r2SCANh gives LiLu5Ti2O12 (space group P-1) a crystallographic density Dx of 8.54 g/cm3.
DFT-PBE gives Cs2TiSe3 (space group Cmcm) a crystallographic density Dx of 4.21 g/cm3 and an E_coh per atom of 3.72 eV/atom.
DFT-r2SCAN predicts that Sc2Pt (space group I4/mcm) has a crystallographic density Dx of 7.63 g/cm3, an energy above the convex hull of competing phases of 112 meV per atom, an E_coh per atom of 5.51 eV/atom and a D(EF) of 0.90 per eV per atom.
DFT-PBE gives Mo2ZnN (space group P6_3/mmc) a crystallographic density Dx of 8.83 g/cm3, an energy above the convex hull of competing phases of 112 meV per atom, an E_coh per atom of 4.85 eV/atom and a D(EF) of 0.40 per eV per atom.